Simulation summary

According to DFT-r2SCAN, a Ga atom (bonded to 5 O; 3.47 Å from the defect) at an O vacancy (charge +2; the missing O was bonded to 2 In and 1 Ga; nearest metals Ga at 2.6 Å, In at 2.6 Å, In at 2.8 Å, In at 3.2 Å and In at 3.4 Å) in amorphous In-Ga oxide (In:Ga = 2:1) (remark: such values missed their lab check; a learned potential made the glass; includes a lasting rearrangement of the glass) has a quadrupole coupling C_Q of ⁷¹Ga of -13.5 MHz and a field-gradient asymmetry η of 0.23.
At the LAK on r²SCAN geometries level, a Ga atom (bonded to 4 O at 1.84 to 1.87 Å) in amorphous Ga-Zn oxide (Ga:Zn = 2:1) (defect-free, quenched sample 5) (remark: such values missed their lab check; a learned potential made the glass) shows a quadrupole coupling C_Q of ⁷¹Ga of 10.7 MHz.
According to r²SCAN with semicore states, a Ga atom (bonded to 4 O at 1.80 to 1.87 Å) (the higher in coupling of 2 such) in Ga-Zn-O in the amorphous phase (Ga:Zn at. ratio 5:1) (no defects, quench #3) (remark: such values missed their lab check; a learned potential made the glass) has a quadrupole coupling C_Q of ⁷¹Ga of 20.3 MHz.
According to LAK on r²SCAN geometries, a Ga atom (bonded to 4 O; 3.24 Å from the defect) at an O vacancy (charge +2; the missing O was bonded to 1 Ga and 3 Zn; nearest metals Ga at 2.1 Å, Zn at 2.7 Å, Zn at 2.8 Å, Zn at 2.9 Å and Ga at 3.2 Å) in Ga-Zn-O in the amorphous phase (Ga:Zn at. ratio 1:1) (remark: such values missed their lab check; a learned potential made the glass; includes a lasting rearrangement of the glass) has a quadrupole coupling C_Q of ⁷¹Ga of -8.0 MHz.
At the HSE06 on r²SCAN geometries level, a Ga atom (neighbours O at 1.85, 1.86 and 1.87 Å; H at 1.56 Å; nearest metal In at 3.12 Å; 1.56 Å from the defect) at interstitial H (charge -1; as H on metal; nearest metals Ga at 1.6 Å, Zn at 2.6 Å, Ga at 2.8 Å, Zn at 2.9 Å and In at 3.0 Å) in amorphous InGaZnO_x (In/Ga/Zn molar ratio 1/2/1) (remark: such values missed their lab check; a learned potential made the glass; usually not the lowest form at this charge; includes a lasting rearrangement of the glass) shows a quadrupole coupling C_Q of ⁷¹Ga of -15.5 MHz and a field-gradient asymmetry η of 0.74.
According to HSE06 on r²SCAN geometries, a Ga atom (neighbours O at 1.82, 1.85 and 1.89 Å; H at 1.55 Å; nearest metal Zn at 2.97 Å; 1.55 Å from the defect) at an O vacancy holding two H (charge 0; as two H on metals; the missing O was bonded to 2 Ga and 1 Zn; nearest metals Zn at 1.7 Å, Ga at 2.3 Å, Ga at 2.3 Å, Zn at 3.4 Å and Ga at 3.4 Å) in amorphous Ga-Zn oxide (Ga:Zn = 1:2) (remark: such values missed their lab check; a learned potential made the glass) has a quadrupole coupling C_Q of ⁷¹Ga of -18.6 MHz and a field-gradient asymmetry η of 0.68.
At the LAK on r²SCAN geometries level, a Ga atom (bonded to 5 O; 3.57 Å from the defect) at interstitial H (charge -1; as H on metal; nearest metals Ga at 1.6 Å, Ga at 2.0 Å, Ga at 3.1 Å, Ga at 3.6 Å and Ga at 3.6 Å) in Ga2O3 in the amorphous phase (remark: such values missed their lab check; a learned potential made the glass; usually not the lowest form at this charge) shows a quadrupole coupling C_Q of ⁷¹Ga of 9.2 MHz.
At the DFT-r2SCAN level, a Ga atom (bonded to 4 O; 3.88 Å from the defect) at interstitial H (charge -1; as H on metal; nearest metals Ga at 1.5 Å, Ga at 2.7 Å, Ga at 2.9 Å, In at 3.2 Å and Ga at 3.3 Å) in In-Ga-O in the amorphous phase (In:Ga at. ratio 1:5) (remark: such values missed their lab check; a learned potential made the glass; usually not the lowest form at this charge; includes a lasting rearrangement of the glass) shows a quadrupole coupling C_Q of ⁷¹Ga of 17.4 MHz and a field-gradient asymmetry η of 0.89.
According to DFT-r2SCAN, a Ga atom (bonded to 4 O; 3.00 Å from the defect) at an O vacancy (charge +2; the missing O was bonded to 1 In and 2 Ga; nearest metals Ga at 2.1 Å, In at 2.1 Å, Ga at 2.6 Å, Ga at 3.0 Å and In at 3.5 Å) in amorphous In-Ga-Zn oxide (In:Ga:Zn = 1:4:1) (remark: such values missed their lab check; a learned potential made the glass) has a quadrupole coupling C_Q of ⁷¹Ga of 22.9 MHz and a field-gradient asymmetry η of 0.29.
According to LAK on r²SCAN geometries, a Ga atom (bonded to 4 O at 1.83 to 1.89 Å) in amorphous In-Ga oxide (In:Ga = 3:1) (defect-free, quenched sample 8) (remark: such values missed their lab check; a learned potential made the glass) has a quadrupole coupling C_Q of ⁷¹Ga of 25.0 MHz.
According to HSE06 on r²SCAN geometries, a Ga atom (with a share of the trapped electrons; neighbours O at 1.83, 1.86 and 1.86 Å; nearest metal In at 2.76 Å; 1.73 Å from the defect) at an O vacancy (charge 0; the missing O was bonded to 2 In and 1 Ga; nearest metals In at 1.6 Å, Ga at 1.7 Å, In at 2.2 Å, In at 3.1 Å and Zn at 3.5 Å) in amorphous InGaZnO_x (In/Ga/Zn molar ratio 3/1/1) (remark: such values missed their lab check; a learned potential made the glass) has a quadrupole coupling C_Q of ⁷¹Ga of 12.4 MHz and a field-gradient asymmetry η of 0.32.
According to DFT-r2SCAN, a Ga atom (with a share of the trapped electrons; neighbours O at 1.87, 1.89 and 2.01 Å; nearest metal Zn at 2.66 Å; 1.46 Å from the defect) at an O vacancy with one H 2.3 Å away (charge -1; as H on metal; the missing O was bonded to 1 Ga and 3 Zn; the metals nearest to the vacant site are Ga at 1.5 Å, Zn at 1.7 Å, Zn at 1.7 Å, Zn at 2.6 Å and In at 3.4 Å) in amorphous InGaZnO_x (In/Ga/Zn molar ratio 1/3/6) (remark: such values missed their lab check; a learned potential made the glass; metals trap two of the electrons, and in HSE06 such forms are almost never as stable as charge +1) has a quadrupole coupling C_Q of ⁷¹Ga of -20.5 MHz and a field-gradient asymmetry η of 0.72.
According to DFT-r2SCAN, a Ga atom (bonded to 4 O; 3.65 Å from the defect) at two interstitial H from a split H2 (charge 0; as one H on metal and a hydroxyl; the metals nearest to either H are In at 1.8 Å, Ga at 2.3 Å, In at 2.7 Å, In at 2.7 Å and In at 2.8 Å) in In-Ga-O in the amorphous phase (In:Ga at. ratio 1:1) (remark: such values missed their lab check; a learned potential made the glass) has a quadrupole coupling C_Q of ⁷¹Ga of -17.4 MHz and a field-gradient asymmetry η of 0.63.
According to LAK on r²SCAN geometries, a Ga atom (bonded to 4 O; 3.21 Å from the defect) at interstitial H (charge +1; as a hydroxyl; nearest metals Zn at 2.4 Å, Zn at 2.5 Å, Zn at 2.5 Å, Zn at 2.6 Å and Zn at 2.8 Å) in Ga-Zn-O in the amorphous phase (Ga:Zn at. ratio 1:5) (remark: such values missed their lab check; a learned potential made the glass; includes a lasting rearrangement of the glass) has a quadrupole coupling C_Q of ⁷¹Ga of -16.1 MHz.
According to HSE06 on r²SCAN geometries, a Ga atom (bonded to 4 O; 3.42 Å from the defect) at an O vacancy holding two H (charge 0; as two H on metals; the missing O was bonded to 2 In and 1 Ga; nearest metals Ga at 1.9 Å, Ga at 2.7 Å, In at 2.9 Å, Ga at 3.2 Å and In at 3.3 Å) in amorphous In-Ga oxide (In:Ga = 1:2) (remark: such values missed their lab check; a learned potential made the glass) has a quadrupole coupling C_Q of ⁷¹Ga of -13.1 MHz.
According to LAK on r²SCAN geometries, a Ga atom (bonded to 4 O; 3.22 Å from the defect) at interstitial H (charge -1; as a hydroxyl; nearest metals Zn at 2.3 Å, Ga at 2.5 Å, In at 2.7 Å, In at 3.0 Å and Ga at 3.1 Å) in amorphous In-Ga-Zn oxide (In:Ga:Zn = 2:3:1) (remark: such values missed their lab check; a learned potential made the glass; it may ionize in a larger cell; metals trap two of the electrons, and in HSE06 such forms are almost never as stable as charge +1; includes a lasting rearrangement of the glass) has a quadrupole coupling C_Q of ⁷¹Ga of 18.3 MHz.
At the HSE06 on r²SCAN geometries level, a Ga atom (bonded to 5 O; 2.73 Å from the defect) at interstitial H (charge -1; as a hydroxyl; nearest metals Zn at 2.4 Å, Zn at 2.6 Å, Ga at 2.7 Å, In at 2.7 Å and In at 3.0 Å) in amorphous InGaZnO_x (In/Ga/Zn molar ratio 3/2/1) (remark: such values missed their lab check; a learned potential made the glass; metals trap two of the electrons, and in HSE06 such forms are almost never as stable as charge +1; includes a lasting rearrangement of the glass) shows a quadrupole coupling C_Q of ⁷¹Ga of 9.2 MHz.
At the DFT-r2SCAN level, a Ga atom (bonded to 4 O; 3.04 Å from the defect) at an O vacancy (charge +2; the missing O was bonded to 1 In, 2 Ga and 1 Zn; nearest metals Ga at 2.1 Å, Ga at 2.3 Å, In at 2.7 Å, Ga at 3.0 Å and Zn at 3.0 Å) in amorphous In-Ga-Zn oxide (In:Ga:Zn = 2:1:1) (remark: such values missed their lab check; a learned potential made the glass; includes a lasting rearrangement of the glass) shows a quadrupole coupling C_Q of ⁷¹Ga of 21.0 MHz and a field-gradient asymmetry η of 0.35.
At the DFT-r2SCAN level, a Ga atom (bonded to 4 O; to 5 O without the defect; 2.31 Å from the defect) at an O vacancy (charge +2; the missing O was bonded to 3 In and 1 Ga; nearest metals Ga at 2.3 Å, In at 2.6 Å, In at 2.6 Å, In at 2.6 Å and Zn at 2.7 Å) in amorphous InGaZnO_x (In/Ga/Zn molar ratio 4/1/1) (remark: such values missed their lab check; a learned potential made the glass) shows a quadrupole coupling C_Q of ⁷¹Ga of 18.4 MHz and a field-gradient asymmetry η of 0.60.